1. RbAu₂AsS₄ (100) (#23), 9.3 Å thick: GAM calculated band gap 1.68 eV
2. SrNb₂V₂O₁₁ (#8), Zr dopant on a vanadium site (Zr(V)) (site 1 of 2), on 1 of 4 sublattice sites: r2SCAN net spin moment of the cell 1 μB, largest spin moment on one atom 0.414 μB
3. Rb₃K₃Cd₆As₄P₂ (#12): HLE17 hole mass (harmonic mean over directions) 0.082 m_e
4. B₃P₂Sb (#156), Te dopant on a P site (TeP) (site 4 of 4), on 1 of 16 sublattice sites: r2SCAN lattice constant a 3.415 Å, lattice constant c 16.64 Å, mean distance from the doped site to its 4 nearest neighbours 2.254 Å, change in volume per atom 1.819 %
5. YIn₇ (#225), neutral vacancy on the In sublattice (VIn) (next to 10 In and 2 Y), supercell of 32 atoms, under yttrium-rich conditions: r2SCAN formation energy 0.26 eV
6. ordered In₀.₅Ga₀.₅Bi (110) (#122), 9.2 Å thick: HSE06 (remark: doubtful: it includes the strain energy of another functional's geometry) surface energy 0.32 J/m2
7. ZnInPS (R3m): r2SCAN lattice constant a 4.032 Å, lattice constant c 19.54 Å
8. WPt₃Cu₂ (#123): HSE06 (remark: doubtful: it includes the strain energy of another functional's geometry) formation energy -0.26 eV/atom
9. AgSn₅ (#69), neutral antisite Ag on the Sn sublattice (AgSn) (site 2 of 3), supercell of 24 atoms, under tin-rich conditions: TM (remark: doubtful: it includes the strain energy of another functional's geometry) formation energy 0.72 eV
10. Pt₂Ni (001) (#141), 22.8 Å thick: PBEsol magnetic moment 0.44 μB/atom
11. Y3ScC2Se2 (P3m1), (11-20) surface, 9.1 Å film: HSE06 calculated band gap 0.90 eV
12. Pt₂PdSi₄ (101̄1) (#166), 9.9 Å thick: r2SCAN+SOC (remark: doubtful: it includes the strain energy of another functional's geometry) surface energy 1.08 J/m2
13. FeAlGe (001) (#129), 21.9 Å thick: HISS (remark: doubtful: it includes the strain energy of another functional's geometry) surface energy 1.51 J/m2
14. Ra2TlTaO6 (Fm-3m), (110) surface, 12.0 Å film: r2SCAN (remark: doubtful: the cell isn't fully relaxed) surface energy 1.13 J/m2
15. Ba2LaAu (P4mm), (110) surface, 13.8 Å film: HSEsol+SOC calculated band gap 0.00 eV
16. Mo4InGeC2 (P-6m2): HSE06 density of states within about 0.2 eV of the Fermi level 0.436 states/eV per atom
17. KLi2F3 (I4/mmm), neutral F vacancy (4-fold site), 54-atom cell: r2SCAN mean outward shift of the defect site's first shell of neighbours 0.063 Å, largest shift of a host atom 0.156 Å
18. Mg₂YAu (#216): optPBE-vdW density of states within about 0.4 eV of the Fermi level 0.545 states/eV per atom
19. CuCr₂Se₄ (#141): LDA density of states within about 0.4 eV of the Fermi level 0.344 states/eV per atom, spin polarisation near the Fermi level 67.96 %, largest spin moment on one atom 3.060 μB [measured: CuCr2Se4 (spinel, Fd-3m): ordered moment = 2.3179 μB (for Cr, 298 K, B site)]
20. CoCu₈ (#71): PBEsol magnetic moment 0.11 μB/atom
21. β-sodium gallate: PBEsol+D3 (remark: doubtful: it includes the strain energy of another functional's geometry) formation energy -1.99 eV/atom
22. BaAu₂GeTe₄ (010) (#23), 7.9 Å thick: HSE06 ionization potential 6.03 eV
23. Ba₂RuO₂Se₂ (010) (#12), 8.0 Å thick: r2SCAN largest spin moment on one atom 1.284 μB
24. Pd₂Ni₆N, thin film exposing the (111) face, roughly 8 angstroms thick, using the ordered phase's crystallographic axes, outermost nickel atoms replaced by copper: PBEsol work function 5.11 eV
25. GaAl₃BAs₅ (100) (#44), 7.7 Å thick: PET-MAD-S 1.6 (machine-learned potential) surface energy 0.78 J/m2
26. VTa4NbC6 (P-3m1), neutral V-on-Ta antisite (site 1 of 2), 48-atom cell: PBEsol density of states within about 0.4 eV of the Fermi level 0.361 states/eV per atom
27. ScMoO₂ (101̄0) (#166), 3.5 Å thick: HSE06 density of states within about 0.2 eV of the Fermi level 0.342 states/eV per atom
28. ordered BiAsSe₂Te₀.₂₅S₀.₇₅ (#6): rev-vdW-DF2 density 6.425 g/cm³, mean distance to the nearest neighbour 2.718 Å, lattice constant a 6.878 Å, lattice constant b 3.968 Å, lattice constant c 19.02 Å, β of the conventional cell 97.39 °
29. Fe₂PVO₇, thin film exposing the (010) face, ~8 Å thick ({11-20} of the parent hexagonal lattice): HISS largest spin moment on one atom 3.515 μB
30. MgIn6Sn2 (P-3m1), (11-20) surface, 7.8 Å film: r2SCAN surface energy 0.35 J/m2
31. vanadium disilicide (#153), Pb dopant on a vanadium site (Pb(V)), on 1 of 9 sublattice sites: PBEsol+DMFT largest lasting moment of a d shell in the paramagnet 0.248 μB, largest instantaneous moment of a d shell 1.860 μB
32. Ti5ZnGa2 (I4/mmm), (100) surface, 6.0 Å film: HSE06 work function 3.99 eV